Computed values

* La3Pt4Zn2 (C2/m): DFT-r2SCAN states at Fermi level with spin-orbit coupling 0.57 per eV per atom, cohesive energy with spin-orbit coupling 4.92 eV/atom
* Nb3CuAl3Si2 (P-62m): DFT-r2SCAN electrons per atom (filled shells, Si 3p) 2.8, band centre from the Fermi level (filled shells, Si 3p) -4.40 eV